Calculated properties

HSE06 run on free-standing monolayer SnSe (puckered) (remark: such values missed their lab check) finished: vacuum-referenced valence band maximum = -4.77 eV
r2SCAN+rVV10 run on α-quartz SiO2(10-10) with 7.6 vicinal silanols per nm² (remark: a thin slab's edges, which may be those of its other face) finished: valence-band maximum (VBM) referenced to the vacuum level = -8.49 eV, conduction band edge energy on the absolute vacuum scale = -2.05 eV
r2SCAN+rVV10 run on bare NiO(100) (remark: no Hubbard U; a thin slab's edges, which may be those of its other face) finished: valence-band maximum (VBM) referenced to the vacuum level = -4.78 eV, conduction band edge energy on the absolute vacuum scale = -2.90 eV
r2SCAN+rVV10 with spin–orbit coupling run on free-standing monolayer 1T-SnS2 (remark: such values missed their lab check) finished: vacuum-referenced valence band maximum = -7.11 eV
HSE06//r2SCAN+rVV10 run on bare Si0.5Ge0.5(100), with buckled dimers (p(2×2)) (remark: one random arrangement of the alloy; a thin slab's edges, which may be those of its other face) finished: valence-band maximum (VBM) referenced to the vacuum level = -5.38 eV, conduction band edge energy on the absolute vacuum scale = -4.62 eV
r2SCAN+rVV10 with spin–orbit coupling run on free-standing monolayer PdS2 (pentagonal) (remark: such values missed their lab check) finished: vacuum-referenced valence band maximum = -5.75 eV
r2SCAN+rVV10 with spin–orbit coupling run on free-standing monolayer WS2 (2H) under 2% biaxial tension (remark: such values missed their lab check) finished: vacuum-referenced valence band maximum = -5.79 eV
r2SCAN+rVV10 run on hydroxylated monoclinic ZrO2(001), with 7.5 bridging OH per nm² (remark: a thin slab's edges, which may be those of its other face) finished: valence-band maximum (VBM) referenced to the vacuum level = -7.09 eV, conduction band edge energy on the absolute vacuum scale = -2.69 eV